Simulation summary

2H-SiGe(10-10) surface, 16.9 Å layer with hydrogen surface passivation | optB88-vdW (remark: doubtful: it includes the strain energy of another functional's geometry) | surface energy γ relative to the bulk crystal and gas-phase H2 0.377 J/m2